* In₃La(1 1 1) (Pm3̄m), 11.1 Å film: GGA-PBE work function 3.56 eV
* TiZrSi₂(0 1 0) (Pmc2₁), 10.3 Å film: GGA-PBEsol work function 3.80 eV
* β-ZrSi (Cmcm), (010) surface, 10.0 Å film: GGA-PBEsol work function 3.29 eV
* NiAs-type CrTe(112̄0), 10.1 Å film: HSE (remark: doubtful: this k-mesh is coarse for a metal) work function 4.23 eV
* Au(0 0 1), 12.5 Å film: GGA-PBEsol work function 5.17 eV; vs experiment: work function = 5.47 eV (fcc, single crystal, (001) face)
* HfTi3 (P63/mmc), (0001) surface, 7.0 Å film: r²SCAN work function 4.42 eV
* Ti2CuAl (Pmmm), (110) surface, 9.2 Å film: WC work function 4.34 eV
* WMoGe2Si2 (P4mm), (110) surface, 4.6 Å film: GGA-PBE work function 4.53 eV
* Al(1 1 1), 7.0 Å film: MS2 work function 3.84 eV; vs experiment: work function = 4.3 eV (single crystal, (111) face)
* FeNi(1 0 0) (C2), 8.1 Å film: GGA-PBEsol work function 5.07 eV
* Ag, (001) film, about 10 Å thick, with Ti for the outermost Ag: GGA-PBEsol work function 4.32 eV
* PdNiSi₂(1 0 0) (P2₁), 13.5 Å film: r²SCAN work function 4.87 eV
* Al₄Ti, (100) film, about 11 Å thick ({210} on the underlying cubic axes): GGA-PBE work function 4.43 eV
* MgCuSn (F-43m), (110) surface, 4.4 Å film: GGA-PBEsol work function 4.18 eV
* orthorhombic AgF₂, sheet, 2 layers: r²SCAN+D3(BJ) work function 6.95 eV
* NbS2, neutral Nb vacancy in a sheet, 36-atom cell: GGA-PBE work function 6.10 eV